First-principles data

O3-NaCoO2; hybrid DFT (HSE06); calculated energy band gap: 4.13 eV